DFT results

* CuCl(110), reaction Cu* + NH3(g) → Cu(NH3)* at a top Cu atom (originally bonded to 3 Cl), 1.60 nm² cell: r2SCAN+rVV10 (remark: not checked against measurements; the whole slab distorted, so it may not be the real surface) ΔE$_{rxn}$ for the ligand-uptake step -0.99 eV
* CoCl$_2$(10$\bar{1}$4) slab with one more CoCl$_2$ unit, reaction Co(PEt3)* + PEt3(g) → Co(PEt3)2* at the added Co atom (originally bonded to 4 Cl), 1.49 nm² surface cell: ωB97M-V//r2SCAN+rVV10 (remark: not checked against measurements; another spin state is close in energy) ΔE$_{rxn}$ for the ligand-uptake step -1.34 eV
* (01$\bar{1}$2)-oriented Cr$_2$O$_3$ with a clean surface, reaction Cr(HCOO)* + HCOOH(g) → Cr(HCOO)2* + H* (on O) at a top Cr atom (originally bonded to 5 O), 1.32 nm² surface cell: r2SCAN+rVV10 (remark: not checked against measurements; a state may be metastable) ΔE$_{rxn}$ for the ligand-uptake step -1.83 eV
* F-terminated m-HfO$_2$($\bar{1}$11) (18.3 F nm⁻²), reaction Hf(Me2amd)2* + F* + H(Me2amd)(g) → Hf(Me2amd)3* + HF(g) (Me2amd = N,N'-dimethylacetamidinate) at a top Hf atom (originally bonded to 6 F; already out on the surface, 6.3 Å from its lattice site), rebuilt surface structure, A$_{cell}$ = 1.31 nm²: ωB97M-V//r2SCAN+rVV10 (remark: not checked against measurements; includes a rearrangement of the surface; the surface has many rebuilt forms, and lower ones may exist; the surface is metastable, as it has a lower form) ΔE$_{rxn}$ for the ligand-uptake step 0.33 eV
* amorphous HfOF2, reaction Hf* + F* + Ga(NMe2)3(g) → Hf(NMe2)* + GaF(NMe2)2(g) at a top Hf atom (originally bonded to 6 F), 1.39 nm² cell: ωB97M-V//r2SCAN+rVV10 (remark: not checked against measurements; one site of one small amorphous model) ΔE$_{rxn}$ for the ligand-uptake step 0.03 eV
* AlF$_3$/α-AlF$_3$(01$\bar{1}$2) with one AlF$_3$ unit added, reaction Al* + F* + NH3(g) → Al(NH2)* + HF(g) at the added Al atom (originally bonded to 5 F), 1.92 nm² surface cell: rev-vdW-DF2//r2SCAN+rVV10 (remark: not checked against measurements) ΔE$_{rxn}$ for the ligand-uptake step 0.29 eV
* LaCl$_3$(10$\bar{1}$0) facet, reaction La(dmae)2* + Cl* + Hdmae(g) → La(dmae)3* + HCl(g) (dmae = 2-dimethylaminoethoxide) at a top La atom (originally bonded to 8 Cl), 1.96 nm² surface cell: RPBE//r2SCAN+rVV10 (remark: not checked against measurements) ΔE$_{rxn}$ for the ligand-uptake step 1.50 eV
* MgF$_2$(110) facet, reaction Mg(dmae)* + F* + Hdmae(g) → Mg(dmae)2* + HF(g) (dmae = 2-dimethylaminoethoxide) at a top Mg atom (originally bonded to 5 F), 1.58 nm² surface cell: r2SCAN+rVV10 (remark: not checked against measurements; a state may be metastable) ΔE$_{rxn}$ for the ligand-uptake step 0.16 eV
* YF$_3$(010) facet, reaction Y(OCH3)* + F* + CH3OH(g) → Y(OCH3)2* + HF(g) at a top Y atom (originally bonded to 8 F), 1.66 nm² surface cell: RPBE//r2SCAN+rVV10 (remark: not checked against measurements) ΔE$_{rxn}$ for the ligand-uptake step 0.81 eV
* HfF$_4$($\bar{1}$11) facet, reaction Hf* + F* + SiH4(g) → HfH* + SiH3F(g) at a top Hf atom (originally bonded to 6 F), 1.78 nm² surface cell: r2SCAN+rVV10 (remark: not checked against measurements) ΔE$_{rxn}$ for the ligand-uptake step 0.96 eV
* MgCl$_2$(10$\bar{1}$4) facet, reaction Mg(PF3)* + PF3(g) → Mg(PF3)2* at a top Mg atom (originally bonded to 5 Cl), 1.56 nm² surface cell: RPBE//r2SCAN+rVV10 (remark: not checked against measurements; a state may be metastable) ΔE$_{rxn}$ for the ligand-uptake step 0.69 eV
* fluorinated α-Al2O3(0001), with 10.2 F per nm², reaction Al(SCH3)* + F* + CH3SH(g) → Al(SCH3)2* + HF(g) at a top Al atom (originally bonded to 3 F and 3 O), in a rebuilt form of the surface, 1.37 nm² cell: ωB97M-V//r2SCAN+rVV10 (remark: not checked against measurements; the surface has many rebuilt forms, and lower ones may exist) ΔE$_{rxn}$ for the ligand-uptake step 0.57 eV
* F-covered GaN(0001) having three F atoms for each four uppermost Ga, reaction Ga(NMe2)2* + F* + Ga(NMe2)3(g) → Ga(NMe2)3* + GaF(NMe2)2(g) at a top Ga atom (originally bonded to 3 N and 3 F), 1.40 nm² surface cell: ωB97M-V//r2SCAN+rVV10 (remark: not checked against measurements; a state may be metastable; includes a rearrangement of the surface; the polar slab has an unscreened field) ΔE$_{rxn}$ for the ligand-uptake step 0.93 eV
* fluorinated rutile SnO2(110), with 9.3 F per nm², reaction Sn(OiPr)* + F* + iPrOH(g) → Sn(OiPr)2* + HF(g) at a top Sn atom (originally bonded to 5 O and 1 F), 1.29 nm² cell: rev-vdW-DF2//r2SCAN+rVV10 (remark: not checked against measurements; a state may be metastable; sensitive to the slab's thickness) ΔE$_{rxn}$ for the ligand-uptake step 1.77 eV
* bare anatase TiO2(101), reaction Ti* + Hdmae(g) → Ti(dmae)* + H* (on O) (dmae = 2-dimethylaminoethoxide) at a top Ti atom (originally bonded to 5 O), 1.55 nm² cell: ωB97M-V//r2SCAN+rVV10 (remark: not checked against measurements) ΔE$_{rxn}$ for the ligand-uptake step -2.10 eV
* fluorinated bixbyite Y2O3(111), with 3.1 F per nm², reaction Y(NMe2)2* + F* + Ga(NMe2)3(g) → Y(NMe2)3* + GaF(NMe2)2(g) at a top Y atom (originally bonded to 3 O and 3 F), 1.94 nm² cell: r2SCAN+rVV10 (remark: not checked against measurements; a state may be metastable) ΔE$_{rxn}$ for the ligand-uptake step 1.59 eV